First-principles data

At the HSE06 on r2SCAN geometries level, an O atom (bonded to 2 Ga and 2 Zn; 2.75 Å from the defect) at an O vacancy holding two H (charge 0; as two H on metals; the missing O was bonded to 2 In, 1 Ga and 1 Zn; nearest metals Ga at 1.7 Å, Zn at 2.0 Å, In at 2.2 Å, In at 2.6 Å and Zn at 3.3 Å) in amorphous InGaZnO4 cooled from the melt at 3 K/ps (remark: such values missed their lab check; a learned potential made the glass) shows a ¹⁷O C_Q of 2.76 MHz.